r2SCAN gives Pd14CuTe (Amm2) a mean Pd Bader volume of 15.2 Å³, a mean Cu Bader volume of 11.3 Å³ and a mean Te Bader volume of 17.5 Å³.
r2SCAN predicts that Er4NiGa12 (Im-3m) has a mean Er Bader volume of 15.7 Å³, a mean Ni Bader volume of 14.9 Å³ and a mean Ga Bader volume of 18.7 Å³.
r2SCAN+rVV10 gives Ba2Cu2ThTe5 (C2/m) a mean Ba Bader volume of 28.1 Å³, a mean Cu Bader volume of 16.3 Å³, a mean Th Bader volume of 23.4 Å³ and a mean Te Bader volume of 40.6 Å³.
r2SCAN gives HgAuO2 (P-1) a mean Hg Bader volume of 18.3 Å³, a mean Au Bader volume of 19.7 Å³ and a mean O Bader volume of 11.2 Å³.
r2SCAN+rVV10 predicts that BaPtCl4 (I-4m2) has a mean Ba Bader volume of 25.9 Å³, a mean Pt Bader volume of 26.5 Å³ and a mean Cl Bader volume of 30.8 Å³.
r2SCAN+U predicts that CuMg6ZnO8 (P4/mmm) has a mean Cu Bader volume of 8.7 Å³, a mean Mg Bader volume of 4.5 Å³, a mean Zn Bader volume of 8.5 Å³ and a mean O Bader volume of 13.2 Å³.
r2SCAN gives Y2Ru3Sn5 (Ibam) a mean Y Bader volume of 16.8 Å³, a mean Ru Bader volume of 22.0 Å³ and a mean Sn Bader volume of 22.8 Å³.
r2SCAN gives ScPd2In7 (I4/mmm) a mean Sc Bader volume of 13.2 Å³, a mean Pd Bader volume of 21.6 Å³ and a mean In Bader volume of 23.5 Å³.
r2SCAN predicts that DyRh2B2C (I4/mmm) has a mean Dy Bader volume of 15.0 Å³, a mean Rh Bader volume of 16.2 Å³, a mean B Bader volume of 5.4 Å³ and a mean C Bader volume of 15.0 Å³.
r2SCAN+rVV10 gives C12H15N3S (P-1) a mean C Bader volume of 9.6 Å³, a mean H Bader volume of 6.2 Å³, a mean N Bader volume of 13.1 Å³ and a mean S Bader volume of 30.1 Å³.
r2SCAN predicts that Sc2RuZn (Fm-3m) has a mean Sc Bader volume of 10.9 Å³, a mean Ru Bader volume of 27.3 Å³ and a mean Zn Bader volume of 19.7 Å³.
r2SCAN gives HfNbB2 (Amm2) a mean Hf Bader volume of 12.7 Å³, a mean Nb Bader volume of 14.4 Å³ and a mean B Bader volume of 10.7 Å³.
r2SCAN gives Ba2PdIrO6 (I4/m) a mean Ba Bader volume of 21.9 Å³, a mean Pd Bader volume of 14.9 Å³, a mean Ir Bader volume of 10.6 Å³ and a mean O Bader volume of 12.0 Å³.
r2SCAN gives Ba3LaPt2O9 (C2/c) a mean Ba Bader volume of 24.0 Å³, a mean La Bader volume of 17.2 Å³, a mean Pt Bader volume of 12.0 Å³ and a mean O Bader volume of 13.7 Å³.
r2SCAN predicts that V2RuPd6 (C2/m) has a mean V Bader volume of 10.0 Å³, a mean Ru Bader volume of 15.4 Å³ and a mean Pd Bader volume of 15.8 Å³.
r2SCAN gives NaHg6F12 (R-3) a mean Na Bader volume of 8.2 Å³, a mean Hg Bader volume of 19.2 Å³ and a mean F Bader volume of 14.2 Å³.